Simulation summary

GW (G₀W₀@PBE) run on LiBr (space group Fm-3m), cell parameters taken from LiCl finished: calculated minimum direct band gap = 8.310 eV [lab value: unstrained LiBr (rock salt, Fm-3m): band gap 7.6 eV (mostly low-temperature values)]
PET-OMat-S+D3(BJ) (machine-learned potential) run on HfSSe (space group C2/m) finished: V/N = 23.1 Å³/atom
PBE run on AlSiGeTaO8 (space group I-4m2) finished: calculated electronic band gap = 3.63 eV
PBE run on PTaO4 (space group Cmmm) finished: V/N = 11.3 Å³/atom
LDA run on alpha-Sn (space group Fd-3m) finished: K_0 = 46 GPa [lab value: bulk modulus 42.5 GPa (semiconducting form)]
PBE run on Mo6PtAl (space group Pm-3), ε_[001] = +1%, uniaxial (remark: doubtful) finished: N(E) within ~0.2 eV of E_F = 0.616 states/eV per atom
PET-OMat-S+D3(BJ) (machine-learned potential) run on WV2MoO10 (space group P-4), -1% uniaxial strain along [100] finished: V/N = 13.5 Å³/atom
PBEsol run on TaMoW2 (space group F-43m) (remark: without LO-TO splitting) finished: highest phonon wavenumber at q = 0 (without LO–TO splitting) = 232 cm^-1